Rh12SnTi3 (P4/mmm) | r²SCAN | absorption of a small sphere in water (400 to 700 nm) 7.6 μm²/μm³ | absorption of a small sphere in water (700 to 1350 nm) 2.8 μm²/μm³